When rubidium metavanadate (RbVO3) (space group Pbcm) is calculated with DFT-r2SCAN, the shear modulus is 14 GPa and the Young's modulus (Y) is 36 GPa.